When cubic BaSnO3 (Pm-3m) (-0.75% uniaxial strain along [110]) is calculated with PET-OMat-S (machine-learned potential), the strain energy E_s is 0.578 meV/atom and the uniaxial stress (+ tensile, − compressive) is -1.665 GPa.
When ordered Si0.5Ge0.5 (P-6m2) (biaxial ε_∥ = -0.5%, (10-10) plane) is calculated with DFT-PBEsol, the strain energy E_s is 0.660 meV/atom and the avg. in-plane stress (+ = tension) is -0.962 GPa.
When orthorhombic PtSi (Pnma) (-2% biaxial strain in the (001) plane) is calculated with PET-OMAD-S (machine-learned potential), the strain energy E_s is 10.17 meV/atom and the avg. in-plane stress (+ = tension) is -5.413 GPa.
We ran DFT-PBEsol on W2CdMgO6 (Pmn21) (biaxial ε_∥ = -2.4%, (010) plane) and found that its strain energy E_s is 11.37 meV/atom and its avg. in-plane stress (+ = tension) is -7.033 GPa.
When 10H-zinc monosulfide (P63mc) (biaxial ε_∥ = +1.5%, (0001) plane) is calculated with PET-MAD-S 1.6+D3(BJ) (machine-learned potential), the strain energy E_s is 4.174 meV/atom and the avg. in-plane stress (+ = tension) is 2.273 GPa.
When Sc2GeSiO7 (Cm) (biaxial ε_∥ = -0.8%, (001) plane) is calculated with DFT-PBEsol, the strain energy E_s is 0.844 meV/atom and the avg. in-plane stress (+ = tension) is -1.463 GPa.
We ran PET-OMAD-S (machine-learned potential) on Hg3Cd3S5Se (P3m1) (biaxial ε_∥ = -3%, (0001) plane) and found that its strain energy E_s is 13.08 meV/atom and its avg. in-plane stress (+ = tension) is -2.736 GPa.
When β-gallium sesquioxide (biaxial ε_∥ = +3%, (001) plane) is calculated with DFT-PBEsol, the strain energy E_s is 17.71 meV/atom and the avg. in-plane stress (+ = tension) is 9.622 GPa.